amorphous In-Ga-Zn-O (In:Ga:Zn = 2:1:2), O atom (bonded to 2 In, 1 Ga and 1 Zn; 3.97 Å from the defect) at interstitial H (charge -1; as H on metal; nearest metals Ga at 1.7 Å, In at 1.9 Å, In at 3.0 Å, Ga at 3.0 Å and In at 3.2 Å) by LAK on r2SCAN geometries (remark: such values missed their lab check; a learned potential made the glass; usually not the lowest form at this charge) → ¹⁷O C_Q 2.84 MHz
a-Al2O3 with an OH site density of 7.2 sites/nm², MoCl5 adsorbed on a full inhibitor layer of aniline (bound by aniline + OH* → C6H6N* + H2O; 4.5 per nm²), less one molecule per cell,, cell footprint 1.11 nm² by r2SCAN+rVV10 (remark: one patch of a glass that a learned potential made; the adsorbed precursor has a lower state, perhaps behind a barrier; the slab has a lower form) → shortest Cl–H distance between the molecule and an inhibitor (Cl in the molecule, H in the inhibitor) 2.58 Å, height of the precursor's Mo relative to the undisturbed layer's topmost non-H atom 1.9 Å, Q_Bader(adsorbate) -0.39 e
Mg impurity in a Σ3 [1-10](112) symmetric tilt boundary of FCC Al, occupying Al lattice sites, 1.28 solutes per nm² by LAK + Landauer transport (remark: the same calculation in r2SCAN missed its lab check on pure metals' clean boundaries; the solute changed the boundary's structure; may not be converged) → added area-specific resistance vs. the undoped boundary -0.010 fΩ m², Sharvin-corrected specific resistance 0.341 fΩ m², mean electron reflectance 32.1 %, area-normalized Landauer conductance 0.9426 ×10¹⁵ S/m²
gaseous Al(OH)3, name: trihydroxoaluminium by B2GP-PLYP-D3(BJ)//ωB97X-D3(BJ) (remark: not checked against measurements) → vertical ionization potential 12.15 eV, adiabatic ionization energy 11.01 eV
Mo(110)-(2×1) with 0.5 ML of O in threefold hollow sites, O atom (bonded to S, and to Mo of the surface) of intact adsorbed MeSO3H, adsorption density 0.89 nm⁻² by PBEsol ΔSCF on r2SCAN+rVV10 geometries (remark: not checked against measurements; at best metastable, as a reacted form is lower) → core-level O 1s binding-energy shift (relative to O bonded to S in gaseous MeSO3H, after adding the adsorbate-free surface's work function) -1.14 eV
amorphous In-Ga-Zn-O (In:Ga:Zn = 4:1:1), O atom (bonded to 2 In and 1 Ga; 3.78 Å from the defect) at interstitial H (charge +1; as a hydroxyl; nearest metals In at 2.7 Å, In at 2.7 Å, In at 2.8 Å, In at 3.0 Å and In at 3.1 Å) by r2SCAN meta-GGA (remark: such values missed their lab check; a learned potential made the glass; the structure isn't a minimum in HSE06; includes a lasting rearrangement of the glass) → ¹⁷O C_Q 3.98 MHz, EFG asymmetry parameter η 0.40
solid-phase Mn(CO)5Br, orthorhombic molecular crystal, Pnma (No. 62), Z = 4 by PBE0-D4//rev-vdW-DF2 (remark: the same calculation in rev-vdW-DF2 missed its lab check on differences between like compounds) → energy of sublimation in the static-lattice approximation 87.2 kJ mol⁻¹, subl. enthalpy (298 K) 82.4 kJ mol⁻¹, D4 dispersion correction to the static sublimation energy 82.2 kJ mol⁻¹
a-InGaZnO4 obtained at a quenching rate of 270 K ps⁻¹, O atom (bonded to 2 In and 2 Zn; 3.20 Å from the defect) at interstitial H (charge +1; as a hydroxyl; nearest metals Ga at 2.4 Å, In at 2.6 Å, In at 2.8 Å, Zn at 2.9 Å and Ga at 3.1 Å) by LAK on r2SCAN geometries (remark: such values missed their lab check; a learned potential made the glass) → ¹⁷O C_Q -2.20 MHz